rev-vdW-DF2 predicts that SiH$_3$SiH$_2$ on Cl/Ru(0001) at an Cl precoverage of 5.9 atoms/nm² (supercell area of 1.02 nm²) (remark: an adsorbate has partly split) has a shortest Si–Ru bond length between adsorbate and surface of 2.33 angstrom, a shortest H–Ru bond length between adsorbate and surface of 1.68 angstrom, a longest intra-adsorbate Si-H bond length of 1.85 angstrom and a length of the Si–Si bond in the adsorbed state of 2.80 angstrom.